First-principles data

formula & symmetry & system & method & remark & ionization energy [eV] \\
\hline
InLaPo₂ (010) & Amm2, #38 & 8.9 Å thick layer & vdW-DF & - & 4.55 \\
ZnCsBr₃ (110) & C2/m, #12 & 7.7 Å thick layer & HSE12s & - & 7.42 \\
KTlI2 & R-3m & (11-20) surface, 12.3 Å film & HSEsol & - & 5.72 \\
RaO (112̄0) & P6₃/mmc, #194 & 11.6 Å thick layer & DFT-PBEsol & - & 2.13 \\
H₂MnOCl₂ (100) & Pnma, #62 & 13.3 Å thick layer & PBEsol+U & - & 6.18 \\
Nb₃TeI₇ & P3m1, #156 & nanosheet, 1 monolayer & HSE12s & doubtful & 5.25 \\
CdBeO₂ (110) & I4̄2d, #122 & 6.5 Å thick layer & HSE03 & - & 6.52 \\
Rb₃OI (112̄0) & P6₃/mmc, #194 & 7.7 Å thick layer & DFT-r2SCAN & - & 2.11 \\
SnZnCu₂SeTe₃ (010) & Cm, #8 & 12.7 Å thick layer & DFT-r2SCAN & - & 4.91 \\
Zr₂Y₂O₇ (010) & C2/m, #12 & 4.7 Å thick layer & r2SCAN+D3(BJ)-ATM & - & 5.37 \\
NaICl₂ (101̄0) & P6₃/mmc, #194 & 11.4 Å thick layer & vdW-DF3-opt2 & - & 6.18 \\
PaCl4 & - & (001) film, about 8 Å thick & SCAN+rVV10 & - & 4.96 \\
YInI6 & - & neutral Y vacancy in a sheet, 32-atom cell & WC & - & 5.97 \\
In₂Sr₂O₅ & - & (100)-oriented film, film thickness ~14 Å, plane indexed on the ordered lattice & TASK & - & 3.73 \\
VTe₂ & R3m, #160 & nanosheet, 1 monolayer & vdW-DF2 & - & 5.40 \\
Zr₂Lu₂O₇ (110) & C2/m, #12 & 16.3 Å thick layer & HISS & - & 8.16 \\
Sn₂O₃ & - & nanosheet & r2SCAN+D3(BJ)-ATM & - & 5.62 \\
SbTeCl & P3m1, #156 & nanosheet, 1 monolayer & r2SCAN+D3(BJ) & doubtful & 6.92 \\
TaYSr₂O₆ (010) & P2₁/c, #14 & 5.9 Å thick layer & DFT-r2SCAN & - & 5.14 \\
YHSe₂ & - & V_Se (q = 0) (3-fold site) in a sheet, 32 atoms per supercell & DFT-r2SCAN & doubtful & 6.37 \\
AlScO₃ (010) & P2₁/m, #11 & 9.7 Å thick layer & DFT-HSE06 & - & 6.37 \\
Sc4BBrCl4 & C2/m & (010) surface, 3.6 Å film & DFT-PBEsol & - & 3.04 \\
AlInSe₃ & - & nanosheet & DFT-PBEsol & doubtful & 6.16 \\
Ga₄InP₄As (112̄0) & R3m, #160 & 5.9 Å thick layer & DFT-PBEsol & - & 5.29 \\
MgZnS2 & Pnma & (001) surface, 13.7 Å film & mBEEF & - & 6.16 \\
PtS₂ & Pbca, #61 & nanosheet, N = 3 layers & TPSS & - & 5.30 \\
Zn₂CdMgTe₄ (112̄0) & R3m, #160 & 8.8 Å thick layer & r2SCAN+D3(BJ)-ATM & - & 5.65 \\
RhSrKH₆ (110) & F4̄3m, #216 & 10.8 Å thick layer & DFT (LDA) & - & 5.04 \\
BiAgOSe (101) & P4/nmm, #129 & 7.3 Å thick layer & r2SCAN+D3(BJ)-ATM & - & 5.02 \\
MnPt3O8 & - & sheet & DFT-PBEsol & - & 7.00 \\
AlVO4 & Cmcm & (110) surface, 13.6 Å film & DFT-r2SCAN & - & 8.05 \\
TlCs₂As (010) & Amm2, #38 & 11.2 Å thick layer & DFT-HSE06 & - & 2.00 \\